Q: What does r²SCAN give for one impact of a neutral 50 eV Ar atom on dimerized Si(100) (2×1) with a single Cl chemisorbed on every dimer atom (incident along the normal, on a line that passes 1.91 Å from Si 1.2 Å below the top and 0.14 Å from Si 2.5 Å below the top, slab at 0 K, at the moment of the greatest force on the projectile) (remark: not checked against measurements; one trajectory, not a mean)?
A: The potential energy referenced to the undisturbed surface and a distant projectile is 24.50 eV.

Task: estimate the r²SCAN result for Cl at the coincidence-site-lattice interface Cu(111)/bcc Ta(110) (one solute atom per 0.78 nm², matched at 14:10 surface cells, rotated by 10.2°, Ta strained by 3.1% and -2.7%) (remark: this method missed its lab check; an idealized interface, with no sites tried inside the Ta; the conductor would break within itself first).
Answer: effect of solute on work of separation, per solute atom, Rice-Wang (positive = cohesion-enhancing, negative = embrittling), Ta-side fracture surface carrying the solute -4.14 eV and Δ(2γ_int), solute on the Ta fracture surface -0.86 J/m^2

Task: estimate the r2SCAN+rVV10 result for wurtzite GaN with 8.33% Sr and 8.33% Si on the cation sublattice (stress-free, one quasi-random Ga40Sr4Si4N48 cell) (remark: not checked against measurements).
Answer: cell parameter a 3.216 Å and unit-cell edge c 5.244 Å

Task: estimate the r²SCAN result for the Ga_Zr–N_O center in monoclinic ZrO2 in #14 (charge +2, at a 3-fold site of O, C1 symmetry, local vibrational mode: the only one) (remark: its lab check passed, but had no case like this).
Answer: mode frequency (harmonic) 989 cm-1, ν̃_harm (¹⁴N → ¹⁵N at the defect's N) 971 cm-1 and harmonic LVM frequency with one ¹⁶O located 1.41 Å from the defect N replaced by ¹⁸O 973 cm-1

Task: estimate the rev-vdW-DF2 result for the band of the antisymmetric C-H stretch of CH3 bonded to N (the lower in wavenumber of 2 such; one mode per cell) at the reacting site after the step O-H* + SiMe2(NMe2)2 → O-SiMe2(NMe2)* + HNMe2 on hydroxylated monoclinic HfO2(-111), with 2.3 terminal OH and 2.3 bridging OH per nm² (1.3 nm² cell) (remark: the product may have lower forms).
Answer: mean bond length ⟨r⟩ of the stretching bonds 1.105 Å

Task: estimate the PBE0-D3(BJ)//ωB97X-D3(BJ) result for the gas-phase dissociative electron attachment e⁻ + Ni(MeCp)(allyl) → Ni(allyl)⁻ + MeCp (remark: not checked against measurements).
Answer: thermodynamic threshold (T = 0 K) 2.98 eV

Task: estimate the r²SCAN result for an O atom (bonded to 4 In; 3.58 Å from the defect) at interstitial H (charge +1; as a hydroxyl; nearest metals In at 2.4 Å, In at 2.4 Å, In at 2.8 Å, In at 2.9 Å and In at 3.3 Å) in a-In2O3 (remark: such values missed their lab check; a learned potential made the glass).
Answer: C_Q (e²qQ/h) of ¹⁷O -1.05 MHz and electric-field-gradient (EFG) asymmetry η 0.40

Q: What does rev-vdW-DF2 give for the reaction AlH2(hfac)* → AlH(hfac)* + H* on Rh(111) (hfac: hexafluoroacetylacetonate) (remark: the barrier may be too low, as DFT didn't follow the whole path)?
A: The aluminum-hydrogen distance in the activated complex (bond being broken) is 2.33 Å, the abs(ν_imag) at the TS, rigid slab is 365 cm-1, the net Bader charge of the adsorbate at the transition state is 0.01 e and the ZPE correction to the forward barrier is -0.04 eV.

Task: estimate the r²SCAN result for an H atom (neighbours Zn at 1.66 Å (which has 3 O), Zn at 1.72 Å (3 O); nearest O at 2.91 and 2.95 Å) at an O vacancy holding two H (charge +2; as one H on metal and a hydroxyl; the missing O was bonded to 1 Ga and 3 Zn; nearest metals Zn at 1.8 Å, Zn at 1.9 Å, Zn at 2.7 Å, Ga at 3.1 Å and In at 3.4 Å) in a-InGaZnO4 (remark: such values missed their lab check, which had only other elements; a learned potential made the glass; the sign means little, as η is near 1).
Answer: ²H C_Q -0.041 MHz and electric-field-gradient (EFG) asymmetry η 0.96

Task: estimate the ωB97M-V//ωB97X-D3(BJ) result for the gas-phase dissociative ionization e⁻ + SiMe2Br → SiMe2⁺ + Br + 2 e⁻ (remark: not checked against measurements).
Answer: thermodynamic threshold (T = 0 K) 10.67 eV

Task: estimate the r²SCAN result for C on Ga's site in β-Ga2O3 in C2/m (on the 4i site with 4 O neighbours at a mean 1.85 Å).
Answer: Bader charge on C for defect charge state q = +1 2.34 e

Task: estimate the HISS result for a vacant O site near the interface of SiO2 on 4H-SiC (0001) and (000-1) (0.4 Å into the amorphous SiO2 from interface 2, the C face, (000-1), of 4H-SiC against SiO2, total charge 0, reaction: Si-C + H2O → Si-OH + H-C) (remark: one path at one site in one model; not checked against measurements).
Answer: forward barrier height 0.19 eV, E_a,rev 3.18 eV and energy difference between final and initial states, E_f − E_i -2.99 eV